Computed values

Ti2IrRhSb2 [P-4m2]; LDA; energy of mixing from TiRhSb and TiIrSb in the F-43m structure: -0.050 meV/atom